According to r2SCAN+rVV10, a gain peak (mostly the antisymmetric deformation of CH3 bonded to Al) in the infrared difference spectrum (after less before, reacting groups only, field normal to the surface, 20 cm-1 line width) of the step O-H* + AlMe3 → O-AlMe2* + CH4 on OH-terminated amorphous InGaZnO4 (6.9 OH nm⁻²) (1.2 nm² cell) (remark: not checked against measurements; one small patch, and a learned potential made the glass; the product may have lower forms) has a gain in integrated IR intensity per cell, taken as that of one line of matching height of 2.0 km/mol. At the DD-PBE0 on HSE06 geometries level, Mo on In's site next to a vacancy of In in bixbyite In2O3 (Ia-3) (charge +1, spin 1/2, on the In site with 6 O at a mean 2.18 Å and the In site with 6 O at a mean 2.19 Å, about C1 symmetry, nucleus: In with 6 O at 2.15 to 2.20 Å, 4.51 Å from the atom with the most spin) (remark: this charge is never the stable one) shows a NQCC of ¹¹⁵In of 145 MHz and a N↑ − N↓ in the atom's Voronoi cell of 0.000 electrons. At the r2SCAN level, an O atom (of a hydroxyl; neighbours Ga at 1.85 Å (which has 4 O), Zn at 1.97 Å (4 O); H at 0.984 Å; 0.98 Å from the defect) at interstitial H (charge +1; as a hydroxyl; nearest metals Ga at 2.4 Å, Zn at 2.5 Å, Ga at 2.6 Å, Zn at 3.1 Å and Zn at 3.1 Å) in a-GaZnO (Ga:Zn = 1:1) (remark: such values missed their lab check; a learned potential made the glass; includes a lasting rearrangement of the glass; the sign means little, as η is near 1) shows a nuclear quadrupole coupling constant C_Q of ¹⁷O of -6.16 MHz and an EFG asymmetry parameter η of 0.93. At the optB86b-vdW on r2SCAN geometries level, dissolved Ga in NbN (P-6m2) (rich limits set by the pure elements or spontaneous vacancies, ignoring other compounds) (remark: the same calculation in r2SCAN missed its lab check) shows an activation energy for Nb-vacancy-mediated diffusion at equilibrium under Nb-rich conditions, referenced to the most stable site of 6.03 eV, a Nb-rich equilibrium activation enthalpy of diffusion via V_N, with its most stable site as the zero of energy of 5.60 eV, a N-rich equilibrium activation enthalpy of diffusion via V_Nb, with its most stable site as the zero of energy of 3.36 eV and an activation energy for N-vacancy-mediated diffusion at equilibrium under N-rich conditions, referenced to the most stable site of 13.61 eV. At the PBEsol on HSE06 geometries level, As on Ge's site next to Si on Ge's site in rutile GeO2 (P42/mnm) (charge 0, spin 1/2, about C2v symmetry, nucleus: Si with 6 O at 1.78 to 1.86 Å, part of the defect, 2.86 Å from the atom with the most spin) (remark: this charge is never the stable one; the isotropic part lacks core polarization) shows an A_iso(²⁹Si) of -29.2 MHz and a ²⁹Si anisotropic hyperfine parameter b (with A∥ = a + 2b) of 0.28 MHz. At the HSE06 level, an O-vacancy–2H complex near the interface of an Al2O3 overlayer on GaN(0001) (2.7 Å into the amorphous Al2O3 from interface 1, the Ga face, (0001), of GaN against Al2O3) (remark: one site in one model; includes a wider rearrangement of the stack; a lower structure may be missing; the passivant doesn't stay bonded at the defect; not checked against measurements) shows a binding energy (positive if bound) relative to 2 separate atoms of interstitial H 5.1 Å into the amorphous Al2O3 (Fermi level at the VBM of GaN) of -4.19 eV. At the LAK on r2SCAN geometries level, an In atom (neighbours O at 2.08, 2.10, 2.10, 2.17 and 2.38 Å; nearest metal Ga at 3.05 Å; 4.98 Å from the defect) at an O vacancy holding one H (charge 0; as H on metal; the missing O was bonded to 1 In and 2 Ga; nearest metals Ga at 1.8 Å, Ga at 2.2 Å, In at 2.2 Å, Ga at 2.9 Å and Ga at 3.3 Å) in a-InGaO (In:Ga = 1:5) (remark: not checked against measurements; a learned potential made the glass; it may ionize in a larger cell; the isotropic part lacks core polarization; this form is never the stable one in HSE06) shows a ¹¹⁵In isotropic hyperfine coupling constant of 173 MHz, a ¹¹⁵In hyperfine interaction along the principal axis of weakest coupling of 169 MHz, an intermediate-magnitude principal value of the ¹¹⁵In hyperfine tensor of 169 MHz and a largest-magnitude principal value of the ¹¹⁵In hyperfine tensor of 180 MHz. At the r2SCAN+rVV10 level, the band of the bend of CH bonded to two C and Ru (mixed with the C-C stretch of CH bonded to two C and Ru; the 3rd highest in wavenumber of 6 such; 2 modes per cell) at the reacting site after the step RuCp2 → Ru(C5H5)* + C5H5* on bare Mo(110) surface (1.1 nm² cell) (remark: such values missed their lab check in r2SCAN+rVV10; the product may have lower forms) shows an intensity-weighted band centre (harmonic) of 1070 cm⁻¹. At the LC-ωPBE-D3(BJ)/SMD//B3LYP-D4 level, the aqueous oxidation of the Si-Si bond of SiF2-Si on an edge of a ten-atom cage cut from silicon and capped with H, as on a (100) face (a cluster model of silicon) by H2O2 with HCl (3 further explicit waters, etchant at 1 mol/L, its parts already together, multistep oxidation) (remark: this method missed its lab check; the change with temperature is unreliable) shows a log10 of the Eyring rate constant per bond (s⁻¹) at 80 °C and 1 M preassociated etchant of -1.6. According to r2SCAN, an excess B atom in non-crystalline W64B20N16 (relaxed from the largest voids, mean over sites) (remark: a learned potential made the glass) has a QTAIM charge of B at the saddle point of the hop with the smallest migration barrier of 0.01 e, a volume enclosed by the zero-flux surfaces around B at the lowest-barrier hop's saddle point of 7.1 Å^3, an on-site magnetic moment of boron at the saddle point of the lowest-activation-energy hop of 0 μB and a first-neighbor distance of B at the saddle of the hop with the lowest activation energy of 1.65 angstrom. At the r2SCAN with semicore states level, a Ga atom (bonded to 4 O at 1.81 to 1.87 Å) in amorphous In-Ga oxide (In:Ga = 1:2) (defect-free, quenched sample 7) (remark: such values missed their lab check; a learned potential made the glass) shows a C_Q(⁷¹Ga) of -16.6 MHz. At the r2SCAN+rVV10 level, In adatom on freestanding monolayer 1T-PtS2 (remark: such values missed their lab check) shows a (+/0) level relative to the valence band maximum of 1.45 eV, a (+/0) level's depth below the conduction band minimum of 0.61 eV and a defect level ε(+1/0) with respect to the vacuum level of -5.23 eV. At the DD-r2SCAN level, a Ca-for-Ga substitution complexed with a vacancy on the Ga sublattice (CaGa–VGa) in wurtzite gallium nitride (net spin 1 μB at charge -1 and 2 μB at charge -2, in a metastable form at charge -2) (remark: one charge is never the lowest (negative U); the pair isn't bound at some charges) shows a (-/2-) level relative to the valence band maximum of 3.28 eV and a (-/2-) level's depth below the conduction band minimum of 0.41 eV. At the r2SCAN with HSE06 band edges level, a Be-for-Mg substitution (BeMg) in cubic MgZn3Se4 (P-43m, no. 215) (an ordered alloy) shows an only stable charge state q of 0.00 e. At the r2SCAN+rVV10 level, a loss peak (mostly the O-H stretch of weakly hydrogen-bonded OH bonded to two Al) in the infrared difference spectrum (after less before, reacting groups only, field normal to the surface, 20 cm-1 line width) of the step O-SiMe3* + TiCl4 → O-TiCl3* + SiMe3Cl (earlier: SiMe3(NMe2) binds at O-H and loses NMe2 as HNMe2) on α-Al2O3(0001) (hydroxylated, bridging OH: 15.3 nm⁻²) (1.4 nm² cell) (remark: such values missed their lab check in r2SCAN+rVV10; the product may have lower forms) shows a ν̃_harm of 3889 cm⁻¹. According to r2SCAN-D4//ωB97X-D3(BJ), the gas-phase oxidative addition Ru(chd)(CO)2 + HF → RuH(chd)F(CO)2 (chd: 1,3-cyclohexadiene) (remark: the same calculation in ωB97M-V missed its lab check on transition metals' reaction enthalpies) has a ΔH_r(T = 298 K) of -44.6 kJ mol⁻¹.